r2SCAN gives V5WCr4 (P4/mmm) a states at the Fermi level per eV per atom of its element (V 3d) of 0.88, a states at the Fermi level per eV per atom of its element (W 5d) of 0.53 and a states at the Fermi level per eV per atom of its element (Cr 3d) of 0.64.